cubic BN (F-43m) with C on 6.25% of the N sites (5.3×10²¹ cm⁻³), periodic array of neutral dopants, at the undoped r2SCAN lattice, no spin-orbit coupling by LAK on r2SCAN geometries (remark: the same calculation in HSE06 missed its lab check) → optical effective mass of the undoped host at the same hole concentration in the rigid-band approximation 0.752 m_0, unscreened plasmon energy of the undoped host at matched hole density in the rigid-band approximation (RBA) 3.12 eV
cleavage of the Si-C bond in SiF₃-C₂H₅ by aqueous HF₂⁻, a cluster model for as-deposited and plasma-treated low-k dielectrics, 3 additional explicit water molecules, 1 M etchant, associative mechanism by ωB97M-V/SMD//B3LYP-D4 (remark: this method missed its lab check) → ΔG of the reactant complex vs. separated reactants (25 °C) 25.6 kJ/mol, ΔG of TS1 for Si-F bond formation at 25 °C with respect to the separate reactants 31.3 kJ/mol, free energy of intermediate 1 (adduct) at 25 °C with respect to the separated reactants 5.5 kJ/mol, Gibbs energy change from the separated reactants to transition state 2 (formation of the Si–F bond accompanied by hydrogen transfer) at 25 °C 35.9 kJ/mol, Gibbs free energy of the second intermediate (adduct) relative to the separated reactants at 25 °C 34.7 kJ/mol, G_rel(TS3) referenced to separated reactants, Si-C bond cleavage plus H transfer, 25 °C 110.0 kJ/mol